DFT results

At the vdW-DF-cx level, Sb4(BO4)(PO4)3 in Cm shows a calculated density of 4.80 g/cm^3 and an energy above the lowest-energy combination of other phases of 130 meV per atom.

According to DFT (r2SCAN), monoclinic Sc₄Se₃S₂ in No. 12 has a calculated density of 4.12 g/cm^3, an energy above the lowest-energy combination of other phases of 37 meV per atom, a cohesive energy E_c of 5.31 eV/atom and a D(E_F) of 0.42 per eV per atom.

According to DFT (r2SCAN), hexagonal Ti₂Ni₃Be in No. 194 has a calculated density of 6.58 g/cm^3, an energy above the lowest-energy combination of other phases of 28 meV per atom, a cohesive energy E_c of 4.93 eV/atom and a D(E_F) of 0.97 per eV per atom.

At the DFT (r2SCAN) level, cubic Fe₂HfAl in No. 225 shows a calculated density of 9.16 g/cm^3, an energy above the lowest-energy combination of other phases of 156 meV per atom, a cohesive energy E_c of 4.99 eV/atom and a D(E_F) of 0.90 per eV per atom.

At the DFT (r2SCAN) level, rhombohedral Ca₂PI in No. 166 shows a calculated density of 3.32 g/cm^3, an energy above the lowest-energy combination of other phases of -61 meV per atom and a cohesive energy E_c of 3.84 eV/atom.

According to DFT (r2SCAN), monoclinic BiInTe in No. 11 has a calculated density of 6.98 g/cm^3, an energy above the lowest-energy combination of other phases of 12 meV per atom and a cohesive energy E_c of 2.63 eV/atom.

According to DFT (r2SCAN), orthorhombic La₂Au₃Ge in No. 69 has a calculated density of 10.82 g/cm^3, an energy above the lowest-energy combination of other phases of 19 meV per atom, a cohesive energy E_c of 4.57 eV/atom and a D(E_F) of 0.56 per eV per atom.

According to DFT (r2SCAN), orthorhombic CaHoCd₄ in No. 71 has a calculated density of 7.34 g/cm^3, an energy above the lowest-energy combination of other phases of 16 meV per atom and a D(E_F) of 0.47 per eV per atom.

According to B3LYP, tetragonal Ba₇LuW₈O₃₂ in No. 82 has a calculated density of 6.48 g/cm^3 and an energy above the lowest-energy combination of other phases of 64 meV per atom.

At the DFT (r2SCAN) level, ThRh2In in P63/mmc shows a calculated density of 11.29 g/cm^3, an energy above the lowest-energy combination of other phases of 51 meV per atom, a cohesive energy E_c of 5.61 eV/atom and a D(E_F) of 0.68 per eV per atom.

At the r2SCAN+rVV10 level, ZrRhCu2 in I4/mmm shows a calculated density of 9.34 g/cm^3, an energy above the lowest-energy combination of other phases of 3 meV per atom, a cohesive energy E_c of 5.46 eV/atom and a D(E_F) of 0.33 per eV per atom.

At the DFT (r2SCAN) level, stannite-type Cu₂ZnGeSe₄ shows a calculated density of 5.54 g/cm^3, an energy above the lowest-energy combination of other phases of 8 meV per atom and a cohesive energy E_c of 3.34 eV/atom. As measured, Cu2ZnGeSe4 (I-42m) has a density of 5.52 g/cm³ (stannite, X-ray).

At the r2SCAN+rVV10 level, InCrO3 in R3c shows a calculated density of 6.55 g/cm^3, an energy above the lowest-energy combination of other phases of 46 meV per atom and a cohesive energy E_c of 5.12 eV/atom.

According to DFT (r2SCAN), tetragonal VNi₄₇Ge₁₆ in No. 139 has a calculated density of 9.29 g/cm^3, an energy above the lowest-energy combination of other phases of 10 meV per atom, a cohesive energy E_c of 4.70 eV/atom and a D(E_F) of 0.45 per eV per atom.

According to DFT (r2SCAN), rhombohedral Rh₄GaGe₃ in No. 146 has a calculated density of 10.15 g/cm^3, an energy above the lowest-energy combination of other phases of 57 meV per atom, a cohesive energy E_c of 5.07 eV/atom and a D(E_F) of 0.61 per eV per atom.

At the DFT (r2SCAN) level, Zr2AgCd in P4mm shows a calculated density of 7.93 g/cm^3, an energy above the lowest-energy combination of other phases of 12 meV per atom, a cohesive energy E_c of 3.95 eV/atom and a D(E_F) of 0.54 per eV per atom.